HSE06 run on CoNbGe2 [P4/nmm], (100) surface, 12.9 Å film finished: theoretical bandgap = 0.00 eV
vdW-DF run on Pd8Al [I4/mmm], (001) surface, t_film = 3.9 Å (remark: doubtful: it includes the strain energy of another functional's geometry) finished: E_surf = 1.38 J m-2
rev-vdW-DF2 run on NbMo2SSe5 [Cm] finished: volume = 20.3 Å3/atom
SevenNet-0 (machine-learned potential) run on Mn6ZnGeN2 [P4/mmm], neutral Zn-on-Ge antisite, 40-atom cell, from the pure elements finished: energy of formation = 0.70 eV
GFN1-xTB (tight binding) run on ZrSnPt3Se10 [P3m1], As_{Se} (site 7 of 10), substitution level 1/30 finished: DOS near EF (about ±0.4 eV) = 0.397 states/eV per atom
RS-DDH run on Ga3P2As [C2/m] finished: theoretical widest band gap in the vicinity of the Fermi level = 0.976 eV, theoretical gap between the highest occupied and lowest unoccupied levels = 0.976 eV
HSE06 run on ScZr5N6 [C2/m], (010) surface, t_film = 4.8 Å (remark: doubtful: it includes the strain energy of another functional's geometry) finished: E_surf = 3.17 J m-2
r²SCAN run on AgCu7 [Cmmm], neutral Cu vacancy (site 3 of 3), 32-atom cell, Cu-rich finished: energy of formation = 0.96 eV
r2SCAN+SOC run on MgHf2Ir3 [P4/mmm], (101) surface, t_film = 9.0 Å (remark: doubtful: it includes the strain energy of another functional's geometry) finished: E_surf = 2.44 J m-2
HSE12s run on NiRhF6 [R-3], (10-10) surface, t_film = 5.7 Å finished: theoretical bandgap = 2.91 eV
HSE06 run on ordered Zn2Sn0.5Ge0.5O4 [I-4m2], Sb_{Zn}, substitution level 1/8 finished: theoretical widest band gap in the vicinity of the Fermi level = 1.135 eV, theoretical gap between the highest occupied and lowest unoccupied levels = 0.000 eV
SevenNet-l3i5 (machine-learned potential) run on La3SeO3 [R-3] finished: K0 = 77 GPa
r2SCAN+SOC run on HfRhSi [Pnma] finished: formation energy per atom = -1.12 eV atom⁻¹
GGA-PBEsol run on YInGaN3 [P21], (100) surface, t_film = 10.6 Å finished: E_surf = 1.57 J m-2
r²SCAN run on VPt3 [Pm-3m], Fe_{Pt}, substitution level 1/24 (remark: doubtful: the run may have ended in a false, metastable or unconverged electronic or spin state) finished: a = 3.894 angstrom, average of the 12 shortest interatomic distances from the doping site = 2.730 angstrom, per-atom volume change ΔV/V0 = -0.335 %
r²SCAN run on EuC2 [I4/mmm], (100) surface, t_film = 7.6 Å finished: net spin moment = 2.30 μB per atom